Crystal; Symmetry; System; Theory; Result; observed
KCo4Be2As2; P4/mmm; -; r2SCAN; "calculated density 5.57 g/cm3; E_compound − E_competing phases 103 meV per atom; cohesive energy (E_coh) 3.87 eV atom⁻¹; electronic density of states at the Fermi level N(EF) 0.51 per eV per atom"; -
La(OH)₃·H₂O; P1; -; r²SCAN+D4; calculated density 3.62 g/cm3; -
sodium tetrahydroxyborate; I4₁/a; -; r²SCAN+rVV10; "calculated density 2.22 g/cm3; E_compound − E_competing phases 67 meV per atom; cohesive energy (E_coh) 4.40 eV atom⁻¹"; NaH4BO4 (triclinic, P-1): density = 1.909 g/cm³ (specific gravity)
TaRuIrSi; C2/m; -; r2SCAN; "calculated density 14.35 g/cm3; E_compound − E_competing phases 72 meV per atom; cohesive energy (E_coh) 7.15 eV atom⁻¹; electronic density of states at the Fermi level N(EF) 0.40 per eV per atom"; -
tellurium dioxide; P3̄; -; r²SCAN+rVV10; "calculated density 6.30 g/cm3; E_compound − E_competing phases 235 meV per atom; cohesive energy (E_coh) 3.62 eV atom⁻¹"; "TeO2 (P41212): cohesive energy = 241.8 kcal/mol; TeO2 (paratellurite, P41212): density = 6 g/cm³ (293 K)"
KNaMn2O4; Pmmn; -; r²SCAN+U+rVV10; "calculated density 4.16 g/cm3; E_compound − E_competing phases 10 meV per atom"; -
Ag₃NiCl₈; R3̄; -; r²SCAN+U; "calculated density 3.89 g/cm3; E_compound − E_competing phases 23 meV per atom"; -
Li₂C; C2/m; -; r2SCAN; "calculated density 1.45 g/cm3; E_compound − E_competing phases 141 meV per atom; cohesive energy (E_coh) 3.53 eV atom⁻¹; electronic density of states at the Fermi level N(EF) 0.16 per eV per atom"; -
strontium iodide; Pnnm; -; vdW-DF3-opt2; "calculated density 4.15 g/cm3; E_compound − E_competing phases 36 meV per atom"; SrI2 (Pbca): density = 4.55 g/cm³
MgHf; Pm3̄m; -; r2SCAN; "calculated density 8.01 g/cm3; E_compound − E_competing phases 207 meV per atom; cohesive energy (E_coh) 3.83 eV atom⁻¹; electronic density of states at the Fermi level N(EF) 0.56 per eV per atom"; -
Ni₅PtZn₂; P4̄m2; -; r2SCAN; "calculated density 10.94 g/cm3; E_compound − E_competing phases 43 meV per atom; cohesive energy (E_coh) 4.16 eV atom⁻¹; electronic density of states at the Fermi level N(EF) 0.73 per eV per atom"; -
WMn₂FeCo₄; P4/mmm; -; r2SCAN; "calculated density 9.96 g/cm3; cohesive energy (E_coh) 4.87 eV atom⁻¹; electronic density of states at the Fermi level N(EF) 0.45 per eV per atom"; -
NiTa₄Te₄; Ibam; -; r²SCAN+rVV10; "calculated density 9.23 g/cm3; E_compound − E_competing phases -6 meV per atom; cohesive energy (E_coh) 5.75 eV atom⁻¹; electronic density of states at the Fermi level N(EF) 0.66 per eV per atom"; -
RuOsVO₆; P4₂nm; -; r2SCAN; "calculated density 7.76 g/cm3; cohesive energy (E_coh) 5.64 eV atom⁻¹; electronic density of states at the Fermi level N(EF) 0.328 per eV per atom"; -
KNbSiO5; P-3m1; -; r2SCAN; "calculated density 3.45 g/cm3; E_compound − E_competing phases 47 meV per atom; cohesive energy (E_coh) 6.11 eV atom⁻¹"; -
CdRhF₆; R3̄; -; r2SCAN; "calculated density 4.99 g/cm3; E_compound − E_competing phases -45 meV per atom; cohesive energy (E_coh) 3.48 eV atom⁻¹"; -
Ni₂CoTe₂; C2; -; r2SCAN; "calculated density 8.00 g/cm3; E_compound − E_competing phases 112 meV per atom; cohesive energy (E_coh) 3.76 eV atom⁻¹; electronic density of states at the Fermi level N(EF) 0.43 per eV per atom"; -
HfSiS; P4/nmm; spin-unpolarized; r2SCAN; "calculated density 7.94 g/cm3; cohesive energy (E_coh) 5.92 eV atom⁻¹; electronic density of states at the Fermi level N(EF) 0.12 per eV per atom"; -
Na₄Al₃Ti₃O₁₂Cl; P6₃; -; r2SCAN; "calculated density 2.09 g/cm3; E_compound − E_competing phases 56 meV per atom; cohesive energy (E_coh) 5.72 eV atom⁻¹"; -
Tm₂Pd₃PtSn₂; R3m; -; PBE; "calculated density 11.77 g/cm3; electronic density of states at the Fermi level N(EF) 0.45 per eV per atom"; -
yttrium phosphate; I4₁/a; -; r2SCAN; "calculated density 4.70 g/cm3; E_compound − E_competing phases 67 meV per atom; cohesive energy (E_coh) 6.38 eV atom⁻¹"; YPO4 (xenotime, I41/amd): density = 4.307 g/cm³ (298 K)
Ca2Ga2O5; Ima2; -; r2SCAN; "calculated density 4.58 g/cm3; E_compound − E_competing phases 9 meV per atom; cohesive energy (E_coh) 5.30 eV atom⁻¹"; -
SrHgAsF; P4/nmm; -; r2SCAN; "calculated density 7.47 g/cm3; E_compound − E_competing phases 72 meV per atom; cohesive energy (E_coh) 3.37 eV atom⁻¹"; -
lead(II) oxide; Pbcm; -; PBE; "calculated density 8.27 g/cm3; E_compound − E_competing phases 17 meV per atom; cohesive energy (E_coh) 4.11 eV atom⁻¹"; density = 9640 kg/m³, or 9.64 g/cm³ (yellow, 298 K), cohesive energy = 3.4134 eV per atom (yellow, 0 K)